DFT results

[PBEsol on r2SCAN geometries] TaC (tantalum carbide) (space group No. 225), vacancy-assisted Ir migration, replacing carbon, with a carbon-site vacancy as its partner (remark: not checked against measurements): E_b(solute–vacancy), with E_b > 0 for attraction = 0.13 eV
[optB86b-vdW on r2SCAN geometries] Ni2Al3 (space group No. 164), vacancy-assisted Pd migration, replacing aluminum, with an aluminum-site vacancy as its partner (remark: not checked against measurements; the host rearranges differently round the pair and the lone vacancy; in the lowest pair an atom of Ni has filled the Al vacancy and left its own site empty): E_b(solute–vacancy), with E_b > 0 for attraction = 0.44 eV
[optB86b-vdW on r2SCAN geometries] NiSi (nickel monosilicide) (space group No. 62), vacancy-assisted Os migration, substitutional on the Ni site, paired with a Ni vacancy, b < a < c setting (remark: not checked against measurements): E_b(solute–vacancy), with E_b > 0 for attraction = 0.12 eV
[r2SCAN meta-GGA] Ti2AlN (space group P63/mmc), Ir migration by the vacancy mechanism, on Al's site, paired with a vacancy of Al (remark: not checked against measurements): E_b(solute–vacancy), with E_b > 0 for attraction = 0.10 eV
[RPBE on r2SCAN geometries] ScAl (space group No. 221), vacancy-assisted Bi migration, replacing aluminum, with an aluminum-site vacancy as its partner (remark: not checked against measurements): E_b(solute–vacancy), with E_b > 0 for attraction = 0.31 eV
[r2SCAN meta-GGA] Ti2AlC (space group No. 194), vacancy-assisted Re migration, replacing aluminum, with an aluminum-site vacancy as its partner (remark: not checked against measurements): E_b(solute–vacancy), with E_b > 0 for attraction = 0.21 eV
[optB86b-vdW on r2SCAN geometries] IrSi (iridium monosilicide) (space group No. 62), vacancy-assisted Ta migration, substitutional on the Ir site, paired with an Ir vacancy, b < a < c setting (remark: not checked against measurements): E_b(solute–vacancy), with E_b > 0 for attraction = 0.17 eV
[RPBE on r2SCAN geometries] TiSi (titanium monosilicide) (space group No. 62), vacancy-assisted Ir migration, replacing silicon, paired with a silicon vacancy, with b < c < a (remark: not checked against measurements): E_b(solute–vacancy), with E_b > 0 for attraction = 0.40 eV
[PBEsol on r2SCAN geometries] IrO2 (iridium oxide) (space group No. 136), vacancy-assisted Mg migration, replacing iridium, with an iridium-site vacancy as its partner (remark: not checked against measurements; a structure wasn't relaxed in its final electronic state): E_b(solute–vacancy), with E_b > 0 for attraction = 0.01 eV
[r2SCAN meta-GGA] MoC (molybdenum monocarbide) (space group No. 187), vacancy-assisted Ir migration, replacing molybdenum, with a molybdenum-site vacancy as its partner (remark: not checked against measurements): E_b(solute–vacancy), with E_b > 0 for attraction = 0.55 eV
[r2SCAN meta-GGA] RhAl (rhodium aluminide) (space group No. 221), vacancy-assisted In migration, replacing rhodium, with a rhodium-site vacancy as its partner (remark: not checked against measurements; may not be converged with the cell's size): E_b(solute–vacancy), with E_b > 0 for attraction = 0.29 eV
[PBEsol on r2SCAN geometries] TiN (titanium nitride) (space group No. 225), vacancy-assisted Rh migration, replacing nitrogen, with a nitrogen-site vacancy as its partner (remark: not checked against measurements): E_b(solute–vacancy), with E_b > 0 for attraction = 0.05 eV
[RPBE on r2SCAN geometries] OsAl (space group No. 221), vacancy-assisted W migration, starting from W_Os + V_Os, lowest-energy pair with W moved to the Al site (remark: not checked against measurements; may not be converged with the cell's size; the host rearranges differently round the pair and the lone vacancy): E_b(solute–vacancy), with E_b > 0 for attraction = 0.84 eV
[r2SCAN meta-GGA] MoP (molybdenum phosphide) (space group No. 187), vacancy-assisted Sc migration, replacing molybdenum, with a molybdenum-site vacancy as its partner (remark: not checked against measurements; a structure wasn't relaxed in its final electronic state): E_b(solute–vacancy), with E_b > 0 for attraction = 0.11 eV
[PBEsol on r2SCAN geometries] WC (tungsten carbide) (space group No. 187), vacancy-assisted K migration, replacing tungsten, with a tungsten-site vacancy as its partner (remark: not checked against measurements; may not be converged with the cell's size): E_b(solute–vacancy), with E_b > 0 for attraction = 2.92 eV
[PBEsol on r2SCAN geometries] HfC (hafnium carbide) (space group No. 225), vacancy-assisted Ge migration, replacing carbon, with a carbon-site vacancy as its partner (remark: not checked against measurements): E_b(solute–vacancy), with E_b > 0 for attraction = 0.13 eV
[PBEsol on r2SCAN geometries] ZrSi2 (zirconium disilicide) (space group No. 63), vacancy-assisted Rh migration, replacing Si, paired with a vacancy on the Si sublattice, axis lengths c < a < b (remark: not checked against measurements): E_b(solute–vacancy), with E_b > 0 for attraction = -0.24 eV
[optB86b-vdW on r2SCAN geometries] Ta2C (tantalum hemicarbide) (space group No. 164), vacancy-assisted Fe migration, replacing tantalum, with a tantalum-site vacancy as its partner (remark: not checked against measurements): E_b(solute–vacancy), with E_b > 0 for attraction = 0.52 eV
[optB86b-vdW on r2SCAN geometries] AuAl2 (purple plague) (space group No. 225), vacancy-assisted Os migration, replacing aluminum, with an aluminum-site vacancy as its partner (remark: not checked against measurements): E_b(solute–vacancy), with E_b > 0 for attraction = 1.71 eV
[RPBE on r2SCAN geometries] ZrC (zirconium carbide) (space group No. 225), vacancy-assisted Y migration, replacing zirconium, with a zirconium-site vacancy as its partner (remark: not checked against measurements): E_b(solute–vacancy), with E_b > 0 for attraction = 0.61 eV
[PBEsol on r2SCAN geometries] NiAl (space group Pm-3m), Cd migration by the vacancy mechanism, on Ni's site, paired with a vacancy of Ni (remark: not checked against measurements): E_b(solute–vacancy), with E_b > 0 for attraction = 0.12 eV
[RPBE on r2SCAN geometries] NbB2 (niobium diboride) (space group No. 191), vacancy-assisted Ca migration, replacing niobium, with a niobium-site vacancy as its partner (remark: not checked against measurements): E_b(solute–vacancy), with E_b > 0 for attraction = 0.02 eV
[PBEsol on r2SCAN geometries] Pd2Si (space group P-62m), Cd migration by the vacancy mechanism, on Pd's site, paired with a vacancy of Pd (remark: not checked against measurements): E_b(solute–vacancy), with E_b > 0 for attraction = 0.10 eV
[PBEsol on r2SCAN geometries] Ti5Si3 (space group P63/mcm), Os migration by the vacancy mechanism, on Ti's site, paired with a vacancy of Ti (remark: not checked against measurements): E_b(solute–vacancy), with E_b > 0 for attraction = 0.14 eV
[optB86b-vdW on r2SCAN geometries] NbN (niobium nitride) (space group No. 187), vacancy-assisted Au migration, replacing niobium, with a niobium-site vacancy as its partner (remark: not checked against measurements): E_b(solute–vacancy), with E_b > 0 for attraction = 0.35 eV
[PBEsol on r2SCAN geometries] ZrB2 (zirconium diboride) (space group No. 191), vacancy-assisted Be migration, replacing zirconium, with a zirconium-site vacancy as its partner (remark: not checked against measurements; may not be converged with the cell's size): E_b(solute–vacancy), with E_b > 0 for attraction = 0.03 eV
[PBEsol on r2SCAN geometries] Ti3SiC2 (space group P63/mmc), Mo migration by the vacancy mechanism, on Si's site, paired with a vacancy of Si (remark: not checked against measurements): E_b(solute–vacancy), with E_b > 0 for attraction = 0.03 eV